First-principles data

compound & space group & functional & calculated band gap [eV] \\
\hline
SnZrPb$_2$O$_6$ & R3m, no. 160 & PBE0@PBE & 5.11 \\